{"formula": "diamond cubic elemental silicon", "case": "Ge–Cu complex (Ge_Si–Cu_i), charge 0, spin 1/2, about C2v symmetry, nucleus: Si with 3 Si at 2.35 to 2.38 Å, 1 Ge at 2.44 Å and 1 Cu at 2.45 Å, 2.45 Å from the atom with the most spin, mean of 2 alike", "xc": "r²SCAN on HSE06 geometries", "remark": "probably depends on the cell's size; the isotropic part lacks core polarization", "isotropic HFCC of ²⁹Si [MHz]": -23.9, "silicon-29 dipolar hyperfine coupling constant (A∥ − A_iso)/2 [MHz]": 0.41}
{"formula": "4H-SiC", "sg": "P63mc", "case": "interstitial Au, 4H polytype, charge 0, spin 1/2, about C1 symmetry, nucleus: Si with 4 C at 1.85 to 1.91 Å and 1 Si at 2.45 Å, 2.45 Å from the atom with the most spin", "xc": "r²SCAN on HSE06 geometries", "remark": "this charge is never the stable one; the isotropic part lacks core polarization", "isotropic HFCC of ²⁹Si [MHz]": -20.4, "silicon-29 dipolar hyperfine coupling constant (A∥ − A_iso)/2 [MHz]": 0.02}